Calculated properties

According to r²SCAN, HfSi₂P₄ [R3m, rhombohedral] has an atomic volume of 21 A^3/atom.
At the r²SCAN level, the (111) surface of Y2Pd6B [Fm-3m] shows a surface energy σ of 1.2 J m⁻².